Simulation summary

AuCu$_{2}$S$_{4}$Si (I$\bar{4}$2m), neutral silicon antisite on the sulfur site ($\mathrm{Si_{S}}$), cell size N$_{atoms}$ = 32 by DFT-PBEsol -> density of states within about 0.4 eV of the Fermi energy 0.407 states/eV per atom
Nb$_{4}$Ti(100) slab (C2/m), 13.4 Å thick film by WC -> calculated band gap 0.00 eV
molybdenite (MoS$_{2}$) (P6$_{3}$/mmc) by HSE12s -> calculated largest gap near E$_{F}$ 1.380 eV, calculated ε(lowest unoccupied) − ε(highest occupied) 1.380 eV
ordered W$_{0.75}$Mo$_{0.25}$N(010) slab (Pmn2$_{1}$), 11.4 Å thick film by DFT-PBEsol -> work function Φ 4.40 eV
ordered Si$_{0.5}$Ge$_{0.5}$ (P2$_{1}$/m) by hybrid DFT (HSE06) -> calculated largest gap near E$_{F}$ 1.052 eV, calculated ε(lowest unoccupied) − ε(highest occupied) 1.052 eV; vs lab value: Si0.5Ge0.5 (alloy, amorphous): optical gap 1.43 eV (film, hydrogenated a-Si,Ge:H, about 50 at.% Ge, magnetron sputtered, Tauc plot)
C$_{3}$Hf$_{6}$O$_{2}$ (C2/m) by DFT (r2SCAN) -> volume per atom 13.2 A^3/atom
ordered In$_{0.4}$Al$_{0.6}$N(100) slab (C2), 7.3 Å thick film by r²SCAN+D3(BJ) -> conduction band minimum below the vacuum level 3.46 eV
Zn3V2O8 (Cmce), Te substituting for Zn (site 1 of 2), 1 in 6 by DFT (r2SCAN) (remark: doubtful) -> ΔE$_{sub}$ 4.97 eV
V3Al (Pm-3n), Be substituting for Al, 1 in 8 by r²SCAN+D3(BJ)-ATM -> ΔE$_{sub}$ 0.67 eV
Ge2S3Se (Cm), I substituting for Se, 1 in 6 by r²SCAN+D3(BJ) -> ΔE$_{sub}$ 0.83 eV
Ni$_{3}$P(001) slab (Cmcm), 13.1 Å thick film by DFT (LDA) (remark: doubtful: it includes the strain energy of another functional's geometry) -> surface energy 2.41 J/m2
MnRh5In4 (P4/mmm) by DFT-PBEsol -> polycrystalline transverse sound velocity 2.423 km s⁻¹, Debye temperature (elastic) 323.6 K
HfTiSe3Te (Pm) by HSE06+D3(BJ) (remark: doubtful: it includes the strain energy of another functional's geometry) -> formation energy -1.25 eV atom⁻¹
Au5Zn2Ga2, (001) film, about 10 Å thick (on the ordered crystal's own axes), with Pt for the outermost Au by hybrid DFT (HSE06) -> calculated band gap 0.00 eV
LaY2In3Te6 (C2/m) by hybrid DFT (HSE06) -> calculated largest gap near E$_{F}$ 0.580 eV, calculated ε(lowest unoccupied) − ε(highest occupied) 0.580 eV
Ge$_{4}$Ni$_{3}$ (C2/m) by DFT (LDA) -> density of states within about 0.4 eV of the Fermi energy 0.388 states/eV per atom
Co$_{2}$P$_{2}$Y (P4/nmm) by DFT (r2SCAN) -> lattice parameter along the a axis 3.914 Å, cell length c 8.976 Å, mass per unit volume 6.491 g/cm³, mean distance to the closest neighbouring atom 2.385 Å, minimum nearest-neighbour distance 2.204 Å
I$_{2}$La$_{2}$O$_{8}$SbY$_{3}$ (I4mm) by hybrid DFT (HSE06) -> formation energy -3.03 eV atom⁻¹
BaMnRhP2 (I-4m2), (100) surface, 5.9 Å film by HISS -> calculated band gap 0.00 eV
AuLiP$_{2}$ (Cc) by M08-HX -> calculated largest gap near E$_{F}$ 2.527 eV, calculated ε(lowest unoccupied) − ε(highest occupied) 2.527 eV
As$_{8}$Pd$_{3}$Rh (R$\bar{3}$) by DFT-PBEsol -> lowest ω$_{opt}$(Γ) (< 0 if imaginary) 92.92 cm⁻¹
SbSc$_{2}$, (101) slab, ≈7 Å thick, Sc → Lu substitution at the outermost Sc sites by DFT (r2SCAN) -> work function Φ 3.32 eV
CaSe$_{2}$Y (P4/mmm), lead substitutional on calcium ($\mathrm{Pb_{Ca}}$), substituted fraction x = 1/8 by r²SCAN+SOC (remark: doubtful: it includes the strain energy of another functional's geometry) -> ΔE$_{sub}$ 4.15 eV
P$_{3}$S$_{4}$Y$_{8}$ (C2/m), neutral vacant phosphorus site ($\mathrm{Va_{P}}$) (site 2 of 2), 30-atom cell, chemical potentials of the pure elements by hybrid DFT (HSE06) (remark: doubtful: it includes the strain energy of another functional's geometry) -> formation energy E$_{f}$ 3.96 eV
Hf3Zr3CoSb2 (P-62m) by hybrid DFT (HSE06) -> bulk modulus B 131 GPa
InNbO4 (P2/c), Cd substituting for Nb, 1 in 4 by DFT (r2SCAN) -> ΔE$_{sub}$ 11.98 eV
IrRh (Pmmn), (001) surface, 10.8 Å film by MS0 -> work function Φ 4.44 eV
CIn$_{2}$Y$_{6}$(111) slab (Fm$\bar{3}$m), 22.4 Å thick film by hybrid DFT (HSE06) -> density of states within about 0.2 eV of the Fermi energy 0.609 states/eV per atom
HfO$_{8}$SiTi$_{2}$ (Cmm2) by rMS-RPBEl -> average electron effective mass 1.29 m_0
ordered K$_{0.6}$Na$_{0.4}$I (Immm) by HSE12s -> calculated minimum vertical band gap 4.684 eV, harmonic average of the effective mass of holes over crystal directions 1.309 m_0
In$_{3}$N$_{6}$Sc$_{2}$Y (P4/mmm), neutral vacant yttrium site ($\mathrm{Va_{Y}}$), 48-atom cell, chemical potentials of the pure elements by DFT-PBEsol (remark: doubtful) -> formation energy E$_{f}$ 9.09 eV
Ag$_{2}$S(001) slab (P2$_{1}$2$_{1}$2$_{1}$), 3.5 Å thick film by DFT (r2SCAN) -> conduction band minimum below the vacuum level 3.99 eV; vs lab value: Ag2S (P21/c): electron affinity 3.66 eV